At the DFT (r2SCAN) level, Fe on Ga's site next to Li on Ga's site in wurtzite GaN (space group P63mc) (charge -2, Cs symmetry, local vibrational mode: the 3rd highest of 9, mainly a stretch of N-Li, in a phonon gap) shows a fractional contribution of the defect's lithium atom to the kinetic energy of the mode of 0.54, a fractional contribution to the mode's kinetic energy from the larger contributor of 2 nitrogen atoms 2.02 Å from the defect's lithium of 0.27, a fractional contribution to the mode's kinetic energy from the smaller contributor of 2 nitrogen atoms 2.02 Å from the defect's lithium of 0.06 and an angle between the c axis and the displacement of the defect Li atom of 81 degrees.

At the LC-ωPBE-D3(BJ)/SMD//B3LYP-D4 level, the aqueous cleavage of the Si-C bond of Si(OH)3-CF3 (a cluster model of a low-k film, as made or after a plasma) by water (3 further explicit waters, in pure water, associative path) (remark: this method missed its lab check; the change with temperature is unreliable) shows a lg(k/s⁻¹) per bond from Eyring theory in pure H2O at 80 °C of -4.2 and a lg(k/s⁻¹) per bond from Eyring theory in pure H2O at 160 °C of -2.8.

At the DFT-PBEsol level, the band of the Si-O stretch of O bonded to Hf and Si (mixed with the Hf-O stretch of O bonded to Hf and Si; one mode per cell) at the reacting site before the step O-HfCl3* + tBuOH → O-HfCl2(OtBu)* + HCl (earlier: HfCl4 binds at O-H and loses Cl as HCl) on alpha-cristobalite SiO2 (101) surface carrying 4.9 × 10¹⁴ single silanols/cm² (1.6 nm² cell) (remark: not checked against measurements; rough, from few k-points) shows a per-cell infrared absorption intensity summed over x and y in the surface plane of 210 km/mol.

According to r2SCAN on HSE06 geometries, S on O's site next to Ti on Hf's site in monoclinic HfO2 (space group P21/c) (charge -1, spin 1/2, on the O site with 3 Hf at a mean 2.08 Å, about C1 symmetry, nucleus: Ti with 5 O at 1.91 to 2.20 Å and 1 S at 2.31 Å, part of the defect and with the most spin) (remark: transition-metal guests' couplings missed their lab check; much of the isotropic part may be the PAW potential's error; the orbital term is left out, and may be large; in a test radical the isotropic part was over 25% off the all-electron value) has a ⁴⁷Ti Fermi contact term a_iso of 15.3 MHz.

According to harmonic transition-state theory on optB88-vdW//rev-vdW-DF2, *CHC → *C2 + *H on the Si/Ti-terminated Ti5Si3(0001) facet (remark: the same calculation in rev-vdW-DF2 missed its lab check on barriers; the program warned about an electronic state) has a log10(k_f/s⁻¹) at 200 °C of 0.3, a log10(k_f/s⁻¹) at 300 °C of 2.6 and a log10(k_f/s⁻¹) at 400 °C of 4.2.

According to PBE0-D3(BJ)//ωB97X-D3(BJ), the reactant complex of the gas-phase protolysis Sn(CH3)3F + HF → Sn(CH3)2F2 + CH4 (singlet) (remark: not checked against measurements) has a 298 K enthalpy referenced to the isolated reactants of -43.0 kJ mol⁻¹.

According to rev-vdW-DF2, adsorbed CH2OH on Ir(111) with preadsorbed Cl at 7.8 atoms/nm² (1.03 nm² cell) (remark: this method missed its lab check on clean surfaces; the layer rearranges into a higher form than its reference, and a lower one may exist; the search may have missed a lower arrangement of the layer) has a formation energy referenced to gas-phase CH4, H2O and H2 of 1.24 eV and a ΔΔE_ads vs. clean surface (positive = weaker binding) of 0.50 eV.

According to harmonic transition-state theory on rev-vdW-DF2, transfer of the cyclo-CCHCHCHCHCH ligand from the Ru adatom of Ru(cyclo-CCHCHCHCHCH)* to the Ru(10-15) surface (remark: this method missed its lab check on barriers; an adsorbate's ring lies on the surface, and has nearly left its metal; no saddle, and the path may rise further) has a log10(k_f/s⁻¹) at 200 °C of 9.4, a log10(k_f/s⁻¹) at 300 °C of 9.9 and a log10(k_f/s⁻¹) at 400 °C of 10.3.

At the HSE06 ΔSCF on r2SCAN+rVV10 geometries level, a C atom (in C6H14AlO2; bonded to H, O and 2 C; one of 2 alike) of the adsorbed product of the step O-H* + Al(OiPr)3 → O-Al(OiPr)2* + iPrOH on hydroxylated α-Al2O3(0001), with 15.3 bridging OH per nm² (coverage 0.73 per nm²) (remark: its lab check passed, but had no case like this; the product may have lower forms) shows a C 1s core ionization energy (relative to the vacuum level of the surface with no adsorbate, calibrated using one experimental peak) of 290.20 eV.

According to DD-r2SCAN, a defect pair of substitutional As and interstitial H in diamond (C) (net spin 0 μB at charge +2 and 1 μB at charge +1) (remark: the pair isn't bound at some charges; such values missed their lab check) has a luminescence band width at 0 K for capture of an electron by the defect with charge +2 of 1.09 eV.

According to r2SCAN+rVV10, the reaction O-H* + AlMe2(OiPr) → O-AlMe(OiPr)* + CH4 (first ligand exchange) on hydroxylated monoclinic ZrO2 (-111) with terminal OH, bridging OH and H2O densities of 2.3, 2.3 and 2.3 nm⁻² respectively (1.33 nm² cell) (remark: not checked against measurements) has a reaction energy after desorption of the gaseous product, relative to the separated reactants of -3.96 eV, a reaction energy for the lowest-energy site found, between separated reactants and separated products of -4.06 eV, a reaction energy from separated reactants to adsorbed products, before desorption of -4.23 eV and a product desorption energy of 0.26 eV.

According to DFT (r2SCAN), Ru on the Ti site at the (113) twin boundary in C54 TiSi2 (substituting for Ti 3.5 Å from the boundary plane, one solute atom per 0.72 nm², with a the shortest axis and c the longest) (remark: not checked against measurements) has a solute binding energy relative to a substitutional site in bulk TiSi2, negative if bound of -0.01 eV.

According to HSE06 on r2SCAN geometries, an O atom (bonded to 1 Ga and 3 Zn at 1.86 to 2.16 Å) in amorphous Ga-Zn oxide (Ga:Zn = 1:1) (defect-free, quenched sample 7) (remark: such values missed their lab check; a learned potential made the glass) has a ¹⁷O C_Q of -3.29 MHz.

According to RPBE//rev-vdW-DF2, the reaction Si2H6* → 2 SiH3* on Co/Si-terminated CoSi(100) precovered with 13.7 Si per nm² (1.17 nm² cell) (remark: not checked against measurements) has a surface reaction energy ΔE, each adsorbate in its own cell of -1.53 eV.

At the rev-vdW-DF2 level, a 5-atom Fe cluster on bare Si(100), with buckled dimers (p(2×2)) (lowest form found, unreacted with the surface) (remark: the same calculation in r2SCAN+rVV10 missed its lab check; an atom lies within the surface; rests on an intact structure that is metastable against reacting with the surface; the flat form isn't level) shows an E_form per atom (vs. bulk metal) of 0.76 eV and an average binding energy per atom of the supported cluster, free-atom reference (positive = bound) of 4.27 eV.

At the HSE06 on r2SCAN geometries level, an O atom (bonded to 4 In; 1.77 Å from the defect) at interstitial H (charge -1; as a hydroxyl; nearest metals Zn at 2.5 Å, In at 2.6 Å, In at 2.6 Å, In at 2.7 Å and In at 3.1 Å) in amorphous In-Zn oxide (In:Zn = 5:1) (remark: such values missed their lab check; a learned potential made the glass; it may ionize in a larger cell; metals trap two of the electrons, and in HSE06 such forms are almost never as stable as charge +1; includes a lasting rearrangement of the glass) shows a ¹⁷O C_Q of -2.94 MHz.

At the DFT (r2SCAN) level, an O atom (bonded to 3 Ga; 2.47 Å from the defect) at interstitial H (charge +1; as a hydroxyl; nearest metals Ga at 2.4 Å, In at 2.6 Å, Ga at 3.1 Å, Ga at 3.2 Å and In at 3.2 Å) in amorphous oxide of In and Ga in the atomic ratio 1:2 (remark: such values missed their lab check; a learned potential made the glass; includes a lasting rearrangement of the glass) shows a ¹⁷O C_Q of 4.91 MHz and a quadrupole asymmetry parameter η of 0.69.

At the ωB97M-V//r2SCAN+rVV10 level, PH3 adsorbed on zinc-blende ZnS(110), with one H2S for each top Zn, a third of them split into SH and H (coverage 0.82 per nm², intact) (remark: not checked against measurements) shows an electronic adsorption energy ΔE_ads, exothermic negative of -0.35 eV.

At the RPBE level, Zr solute atom in the Σ7 (321)/[-111] symmetric tilt GB in face-centred cubic Rh (one solute atom per 0.81 nm²) (remark: only its sign in r2SCAN was checked against measurements) shows a Rice-Wang ΔW_sep per solute, no solute migration to a better surface site after cleavage (< 0 embrittling) of 0.04 eV.

At the hybrid DFT (HSE06) level, a defect pair of Fe substituting for Ga and Ge substituting for Ga in β-Ga2O3 (space group C2/m, No. 12) (charge +1, spin 5/2, on the Ga site with 4 O at a mean 1.84 Å and the Ga site with 6 O at a mean 2.00 Å, about C1 symmetry) shows a net unpaired spin on all iron atoms combined of 4.31 electrons, a net unpaired spin on all gallium atoms combined of 0.03 electrons, a net unpaired spin on all germanium atoms combined of 0.00 electrons and a net unpaired spin on all oxygen atoms combined of 0.66 electrons.

According to PBEsol + harmonic transition-state theory on rescaled r2SCAN geometries and vibrations, an extra O atom in amorphous Ti42Si8N50 (mean over cells, no tunneling) (remark: not checked against measurements; the glass itself settled at a site, which makes this unsure; a saddle's energy may be too low, if the glass itself settled; a most stable site has a host atom moved to another place, and a lower one may have been missed; for H in metallic glasses such barriers are mostly above the measured ones; a learned potential made the glass; may be off by several orders of magnitude) has a log₁₀[D(25 °C)/(m²/s)] of -53.6, a log₁₀[D(100 °C)/(m²/s)] of -44.1 and a log₁₀[D(400 °C)/(m²/s)] of -27.4.